LAK with a full core hole on r2SCAN geometries run on amorphous In-Ga-Zn-O (In:Ga:Zn = 1:2:1), O atom (of a hydroxyl; neighbours Ga at 1.88 Å (which has 4 O), In at 2.21 Å (6 O); H at 1.000 Å; 1.0 Å from the defect) at interstitial H (charge +1; as a hydroxyl; nearest metals Ga at 2.3 Å, In at 2.6 Å, Ga at 2.8 Å, Ga at 2.8 Å and Ga at 2.9 Å), 1 eV line broadening, absolute energy scale set by the measured peak of ZnO (remark: such values missed their lab check; a learned potential made the glass) finished: O K-edge onset energy (σ = 0.25 Mb) = 533.81 eV, centre of gravity of the oxygen K-edge X-ray absorption spectrum over 528–548 eV = 539.37 eV, O K-edge XANES peak energy (peak 1 of 3) = 535.7 eV, O K-edge photoabsorption peak location (no. 2 of 3) = 537.7 eV, O K-edge XANES peak position (peak 3 of 3) = 539.9 eV